According to r2SCAN+U+rVV10, Tl₃Fe₂Cl₉ in P6₃mc has an enthalpy of formation of -1.1 eV atom⁻¹.
At the GGA-PBE level, YCo2B2 in P-1 (no spin) shows an enthalpy of formation of -0.5 eV atom⁻¹.
At the GGA-PBE level, SrAuGe₃ in I4mm shows an enthalpy of formation of -0.4 eV atom⁻¹.
At the r²SCAN level, TiO₂ in P2₁/c shows an enthalpy of formation of -3.3 eV atom⁻¹. Measurements on TiO2 (rutile, P42/mnm) find a formation enthalpy of -945 kJ/mol (298 K).
According to r²SCAN, Au3In2Bi in R-3m has an enthalpy of formation of -0.2 eV atom⁻¹.
According to GGA-PBE, AgCr2S3Cl in R-3m has an enthalpy of formation of -0.6 eV atom⁻¹.
According to r²SCAN, YHfF₇ in P2₁ has an enthalpy of formation of -4.2 eV atom⁻¹.
At the r2SCAN+rVV10 level, Cs₂PdAs₂ in Cmcm shows an enthalpy of formation of -0.4 eV atom⁻¹.
At the HSE06 level, Cs2LaCuBr6 in Fm-3m shows an enthalpy of formation of -1.8 eV atom⁻¹.
According to r²SCAN, svyatoslavite (CaAl₂Si₂O₈) has an enthalpy of formation of -3.2 eV atom⁻¹. Experimentally, CaAl2Si2O8 (anorthite, P-1) has a formation enthalpy of -4228.7 kJ/mol, or -3.3713 eV/atom (298 K, from the elements, adjusted for consistency with phase equilibria).
At the HSE06 level, SbPO₄ in P2₁/m shows an enthalpy of formation of -1.9 eV atom⁻¹.
At the r2SCAN+rVV10 level, KNaCrCl₄ in P2₁ shows an enthalpy of formation of -1.9 eV atom⁻¹.